When Nb5Al (Cmmm) is calculated with TM, the volume is 17.5 A^3/atom.

We ran LDA on Al3InSnO8 (Cm) (remark: doubtful: it includes the strain energy of another functional's geometry) and found that its ΔE_mix vs. C2/m In4SnO8 and C2/m Al4SnO8 is 18.33 meV per atom.

When FrNaTe (P4/nmm) is calculated with r2SCAN, the low-frequency dielectric constant is 8.3.

We ran GFN1-xTB (tight binding) on SnGe (P3m1) (-0.75% biaxial strain in the (11-20) plane) (remark: without LO-TO splitting) and found that its highest phonon wavenumber at q = 0 (without LO–TO splitting) is 265 cm^-1.

We ran PET-OMAD-S (machine-learned potential) on ScInAlN3 (P-3m1) (remark: without LO-TO splitting) and found that its highest phonon wavenumber at q = 0 (without LO–TO splitting) is 683 cm^-1.

We ran PBEsol on MoCuAl4 (I4/mmm) and found that its C33 is 284.7 GPa, its C44 is 76.63 GPa, its polarization-averaged intraband plasma energy is 4.279 eV, its basal-plane Drude plasma energy ħω_p is 4.101 eV, its c-axis Drude plasma frequency is 4.614 eV and its orientationally averaged ρλ figure of merit is 23.85 10⁻¹⁶ Ω m².

When KTiF5 (Immm) is calculated with r2SCAN (remark: doubtful: two programs disagree under PBEsol), the low-frequency dielectric constant is 14.7.

We ran PBEsol on LiFeHf2O6 (R3) (remark: without LO-TO splitting) and found that its highest phonon wavenumber at q = 0 (without LO–TO splitting) is 691 cm^-1.

We ran r²SCAN0 on Ir2SbAsSe2 (P21) (-2.25% uniaxial strain along [001]) and found that its calculated E_g is 2.57 eV.

We ran PBEsol on half-Heusler ErPdSb and found that its electronic DOS in a window of about ±0.2 eV centered on the Fermi energy is 2.794 states/eV per atom, its Fermi velocity averaged over the Fermi surface is 0.697 10⁵ m/s, its spin polarisation of the electronic states near the Fermi level is -91.47 % and its largest on-site spin moment is 2.631 Bohr magnetons.

We ran HSE06 on 2H-YCuO2 (P6_3/mmc) and found that its volume is 15.3 A^3/atom.

When Ti2TaSn (Cmcm) is calculated with PBEsol, the bulk resistivity at room temperature is 59.8 μΩ-cm.

We ran HSE06 on LaSe2 (Immm) and found that its calculated direct gap E_g,dir is 2.039 eV.

We ran PBEsol on HfNb2O7 (Pa-3) (at 6 GPa) and found that its mean electronic dielectric constant ε_∞ is 4.048, its directionally averaged long-wavelength refractive index is 2.012 and its Δn (n_e − n_o) is 0.000.

We ran HSE06 on WSnS2Se2 (R3m) (remark: doubtful) and found that its calculated direct gap E_g,dir is 1.617 eV.

We ran SOGGA on LiLa2RuO6 (P21/c) (remark: not the ground state) and found that its calculated E_g is 0.24 eV.

When LuCo2Ge2 (I4/mmm) is calculated with HSEsol, the lowest zone-center optical phonon frequency (negative if imaginary) is 112.5 cm^-1.

We ran PET-OMAD-S (machine-learned potential) on Re9C2N (P-62m) and found that its arithmetic mean of the Voigt and Reuss shear moduli is 213.8 GPa, its E_Hill is 541.4 GPa, its maximum zone-centre vibrational frequency of the computational cell is 678.6 cm^-1, its ΔE_mix vs. P-6m2 Re3N and P-6m2 Re3C is -12.11 meV per atom, its Poisson's ratio (Voigt–Reuss–Hill average) is 0.266 and its polycrystalline longitudinal sound velocity is 5.863 km/s.

We ran BEEF-vdW on SrCaSb (I4/mmm) (at 4 GPa) (remark: without LO-TO splitting) and found that its highest phonon wavenumber at q = 0 (without LO–TO splitting) is 224 cm^-1.

When In3Ga4P4As3 (R3m) (on the lattice of In3Al4P4As3) is calculated with r2SCAN, the average nearest-neighbor distance is 2.454 angstrom and the average Ga-site bond length (4 nearest neighbors) is 2.437 angstrom.

We ran HSE06+BSE on SrHSBr (P6_3mc) and found that its binding energy E_b of the lowest-energy direct exciton is 1.090 eV and its n at 589 nm including e–h interaction is 1.927.

When Zr2TiSiO8 (C222) is calculated with G0W0+BSE, the binding energy E_b of the lowest-energy direct exciton is 0.855 eV, the energy of the first bright exciton is 3.852 eV and the n at 589 nm including e–h interaction is 2.188.

We ran PBEsol+SOC on Cr3Pd2 (Fmmm) and found that its electronic DOS in a window of about ±0.4 eV centered on the Fermi energy is 1.077 states/eV per atom.

We ran AM05+SOC on 1T-VSe2 and found that its net magnetization is 0.21 μB per atom.